{"compound": "niggliite (PtSn)", "system": "Zr atom occupying a Sn lattice site (Zr_Sn), 1 in 16", "method": "HSE", "density of states within about 0.4 eV of the Fermi level [states/eV per atom]": 0.290}
{"compound": "Hf3TaS7Se", "space_group": "P3m1", "system": "Cl substituting for S (site 4 of 7), 1 in 28", "method": "r²SCAN", "remark": "doubtful: the average over energy may be far from the value at the Fermi level itself, and can even change the other way", "density of states within about 0.4 eV of the Fermi level [states/eV per atom]": 0.149}
{"compound": "infinite-layer SrCuO2", "space_group": "P4/mmm, no. 123", "system": "Sb atom occupying a Cu lattice site (Sb_Cu), 12.5% Sb", "method": "HSE", "density of states within about 0.4 eV of the Fermi level [states/eV per atom]": 0.134}
{"compound": "Cr3Co", "space_group": "Pm-3n", "system": "neutral Co vacancy, 32-atom cell", "method": "r²SCAN", "density of states within about 0.4 eV of the Fermi level [states/eV per atom]": 0.955, "spin polarisation near the Fermi level [%]": 4.01, "net spin moment of the cell [μB]": 17.54, "largest spin moment on one atom [μB]": 1.446}
{"compound": "Cd5STeSe3", "space_group": "Cm, no. 8", "method": "r²SCAN", "density of states within about 0.4 eV of the Fermi level [states/eV per atom]": 0.255}
{"compound": "Nb6PtGe", "space_group": "Pm-3, no. 200", "method": "r²SCAN", "density of states within about 0.4 eV of the Fermi level [states/eV per atom]": 1.166}
{"compound": "ruthenium dioxide (RuO2)", "space_group": "Pa-3, no. 205", "method": "DFT-LDA", "density of states within about 0.4 eV of the Fermi level [states/eV per atom]": 0.560}
{"compound": "Ti3Fe8Pt", "space_group": "P3m1, no. 156", "method": "SOGGA", "remark": "doubtful", "density of states within about 0.4 eV of the Fermi level [states/eV per atom]": 1.142, "spin polarisation near the Fermi level [%]": -17.33, "largest spin moment on one atom [μB]": 2.047}
{"compound": "Hf3Ti2Pt3", "space_group": "P6_3/mcm, no. 193", "method": "GGA-PBEsol", "density of states within about 0.4 eV of the Fermi level [states/eV per atom]": 0.910}
{"compound": "Ba2Sr3InGa5", "space_group": "P-6m2", "system": "Pb substituting for Ga (3-fold site), 1 in 20", "method": "r²SCAN", "density of states within about 0.4 eV of the Fermi level [states/eV per atom]": 0.553}
{"compound": "Pd5Ni4", "space_group": "Immm, no. 71", "system": "Cu atom occupying a Ni lattice site (Cu_Ni), 25% Cu", "method": "r²SCAN", "density of states within about 0.4 eV of the Fermi level [states/eV per atom]": 0.835, "spin polarisation near the Fermi level [%]": -61.07, "net spin moment of the cell [μB]": 4.096, "largest spin moment on one atom [μB]": 1.049}
{"compound": "Ta2VRu5", "space_group": "Pbam, no. 55", "method": "GGA-PBEsol", "density of states within about 0.4 eV of the Fermi level [states/eV per atom]": 0.570, "shear modulus (Hill average) [GPa]": 119.8, "Young's modulus (Hill average) [GPa]": 315.3, "Poisson's ratio (Hill average)": 0.316, "longitudinal speed of sound in a polycrystal [km/s]": 5.795, "transverse speed of sound in a polycrystal [km/s]": 3.006}
{"compound": "CaNb3O6", "space_group": "Immm, no. 71", "system": "Ta atom occupying a Nb lattice site (Ta_Nb) (6-fold site), 1 in 12", "method": "GGA-PBEsol", "density of states within about 0.4 eV of the Fermi level [states/eV per atom]": 0.392}
{"compound": "hexagonal hafnium diboride", "system": "Al atom occupying a Hf lattice site (Al_Hf), 25% Al", "method": "r²SCAN", "density of states within about 0.4 eV of the Fermi level [states/eV per atom]": 0.109}
{"compound": "CaLaY2Ru", "space_group": "P4/mmm, no. 123", "system": "neutral antisite Ca on the La sublattice (Ca_La), 30-atom cell", "method": "AM05", "density of states within about 0.4 eV of the Fermi level [states/eV per atom]": 0.965}
{"compound": "Ni4GeSi3", "space_group": "Cmc2_1, no. 36", "system": "Al atom occupying a Si lattice site (Al_Si) (next to 6 Ni and 2 Si), 8.33% Al", "method": "GGA-PBEsol", "density of states within about 0.4 eV of the Fermi level [states/eV per atom]": 0.271}
{"compound": "V5S8", "space_group": "C2/m", "system": "Cl substituting for V (site 3 of 3), 1 in 10", "method": "r²SCAN", "density of states within about 0.4 eV of the Fermi level [states/eV per atom]": 0.355, "spin polarisation near the Fermi level [%]": 96.26, "net spin moment of the cell [μB]": 14, "largest spin moment on one atom [μB]": 1.836}
{"compound": "Mo3VS6Se2", "space_group": "Cm, no. 8", "method": "rVV10", "density of states within about 0.4 eV of the Fermi level [states/eV per atom]": 0.382}
{"compound": "T′-La438", "system": "C atom occupying an O lattice site (C_O) (site 1 of 3), 1 in 16", "method": "r²SCAN", "density of states within about 0.4 eV of the Fermi level [states/eV per atom]": 0.113, "spin polarisation near the Fermi level [%]": -5.74, "net spin moment of the cell [μB]": 5.974, "largest spin moment on one atom [μB]": 0.917}
{"compound": "MoRu3Si2", "space_group": "P4/mmm, no. 123", "system": "Co atom occupying a Ru lattice site (Co_Ru) (13-fold site), 1 in 12", "method": "HSE12s", "density of states within about 0.4 eV of the Fermi level [states/eV per atom]": 0.261}
{"compound": "ScZr9Al2", "space_group": "P4/mmm, no. 123", "method": "r²SCAN", "density of states within about 0.4 eV of the Fermi level [states/eV per atom]": 1.031}
{"compound": "VRh2Ga", "space_group": "P4/mmm, no. 123", "method": "HSE12s", "density of states within about 0.4 eV of the Fermi level [states/eV per atom]": 0.517}
{"compound": "1T-hafnium ditelluride", "method": "r2SCAN+rVV10", "remark": "doubtful", "density of states within about 0.4 eV of the Fermi level [states/eV per atom]": 0.183}
{"compound": "HfCoNi4", "space_group": "F-43m, no. 216", "system": "Au atom occupying a Ni lattice site (Au_Ni), 1 in 16", "method": "r²SCAN", "density of states within about 0.4 eV of the Fermi level [states/eV per atom]": 0.748, "spin polarisation near the Fermi level [%]": -36.16, "net spin moment of the cell [μB]": 9.747, "largest spin moment on one atom [μB]": 1.852}